First-principles data

r2SCAN meta-GGA run on erniggliite (Tl2As2SnS6), biaxial ε∥ = +1.2%, (0001) plane finished: strain along the (0001) plane normal = -0.815 %
GFN1-xTB (tight binding) run on ordered WS0.75Se1.25 (P3m1), uniaxial strain ε = +1.5% along [0001] finished: effective mass of electrons = 0.77 m₀
DFT (PBE) run on ordered AlTa0.5Nb0.5O4 (Cm), biaxial ε∥ = +1.5%, (001) plane finished: atomic volume = 12.3 A^3/atom
DFT (PBE) run on BeZnTe2 (P-4m2) finished: theoretical electronic band gap = 1.70 eV